DFT results

Formula; Symmetry; Method; Calculated E_gap [eV]
Rb₃LaV₂O₈; P2₁/m; r2SCAN; 4.1